W2Cu5Pt7Pd2 (I-42m); EAM (force field); lowest optical phonon at the zone centre (negative if imaginary): 61.48 cm⁻¹
Al3In2N5 (Immm); DFT-PBEsol; lowest optical phonon at the zone centre (negative if imaginary): -120.5 cm⁻¹
orthorhombic Fe5CoPt4 (Cmmm); EAM (force field); lowest optical phonon at the zone centre (negative if imaginary): 75.92 cm⁻¹
AuBe5-type UNi5, ε_biax = +1% in the (001) plane; MACE-MPA-0 (machine-learned potential); lowest optical phonon at the zone centre (negative if imaginary): 58.87 cm⁻¹